According to LC-ωPBE-D3(BJ)/SMD//B3LYP-D4, the hydrolysis of the Si–H bond of SiH<sub>2</sub>F-H in water (in neat water with 3 additional explicit waters, associative route) (remark: this method missed its lab check; no saddle was found, so a constrained structure stands in for it; in ωB97M-V/SMD it lies below a neighboring minimum, so is no barrier from that side) has an activation free energy from the separated reactants to the first transition state (Si–O bond formation) at 25 °C of 18.1 kJ mol⁻¹.
According to r2SCAN meta-GGA, an O atom (bonded to 1 In and 2 Ga; to 2 In and 2 Ga without the defect; 1.95 Å from the defect) at an O vacancy (charge +2; the missing O was bonded to 1 In, 1 Ga and 1 Zn; nearest metals In at 2.1 Å, Ga at 2.3 Å, Zn at 2.4 Å, In at 3.0 Å and In at 3.4 Å) in amorphous InGaZnO4 (remark: not checked against measurements; a learned potential made the glass; without the cell's charged background, about 0.2 eV higher per unit of positive charge; with the core hole its sign may differ) has an O 1s binding energy shift in the initial-state approximation, relative to the O mean in the pristine film of 0.73 eV and a ΔE<sub>B</sub>(O 1s, initial state) with respect to the same site in the defect-free cell of 0.58 eV.
At the ωB97M-V//ωB97X-D3(BJ) level, the process ZrH<sub>2</sub>F(g) + e⁻ → ZrH<sub>2</sub>(g) + F⁺(g) + 2e⁻ (remark: not checked against measurements) shows a thermodynamic energy threshold E<sub>thr</sub> at 0 K of 24.36 eV.
According to RPBE//r2SCAN+rVV10, the reaction HF(g) → HF(surface, split or whole) on hydroxylated bixbyite In<sub>2</sub>O<sub>3</sub>(111) (3.4 bridging OH/nm²) after adsorption of 2.3 HF/nm² (periodic surface cell, 1.78 nm² in area) (remark: not checked against measurements; a rebuilt layer, which a real surface needn't reach) has a mean reaction energy between zero coverage and this coverage of -0.93 eV and an average ΔE of reaction over the coverage range from 1.1 per nm² to the present coverage of -0.87 eV.
According to RPBE, the Al adatom on the terminating Al layer of C2/m-phase CuAl(11-1) (topmost atoms moved to the most stable positions found in the ideal cut's cell, axes with β = 125°) (remark: not checked against measurements; its lowest form is Al vacancy plus 2 × Al adatom; a lower form of the defect may exist; this form of the face wouldn't be stable in equilibrium) has a 300 °C effective formation energy referred to the bulk crystal at stoichiometry of -0.19 eV.
According to HSE06 hybrid DFT, Mo<sub>i</sub> in monoclinic hafnia (spin magnetic moments of 1 and 2 μB in charge states +3 and +2, respectively, metastable in charge state +2) (remark: a lower electronic state was found; the host also self-traps holes; such barriers missed their lab check, and real ones can be far lower) has a classical hole-capture energy barrier from the crossing of the configuration-coordinate curves, initial charge +2 of 1.33 eV and a Marcus barrier for valence-band hole capture by the +2 charge state of 0.53 eV.
At the LAK on r2SCAN geometries level, a Ga atom (bonded to 5 O; 3.58 Å from the defect) at an O vacancy holding one H (charge -1; as H on metal; the missing O was bonded to 3 Ga; nearest metals Ga at 1.3 Å, Ga at 1.6 Å, Ga at 2.6 Å, Ga at 3.5 Å and Ga at 3.5 Å) in am-Ga<sub>2</sub>O<sub>3</sub> (remark: such values missed their lab check; a learned potential made the glass; metals trap two of the electrons, and in HSE06 such forms are almost never as stable as charge +1) shows a ⁷¹Ga C_Q of -11.3 MHz.
According to RPBE//rev-vdW-DF2, SiN(C(CH<sub>3</sub>)(NCH<sub>3</sub>))(CH<sub>3</sub>)(ad) on the ruthenium (0001) crystal face (remark: the same calculation in rev-vdW-DF2 missed its lab check) has a ΔE<sub>f</sub> [CH<sub>4</sub>(g)/NH<sub>3</sub>(g)/SiH<sub>4</sub>(g)/H<sub>2</sub>(g) reference] of 4.43 eV.